Computed values

Compound & Symmetry & Theory & Calculated least direct gap [eV] & Calculated band gap with spin-orbit coupling [eV] \\
\hline
Hf₃O₈Sn & #3 & hybrid DFT (HSE06) & 5.63 & 5.51 \\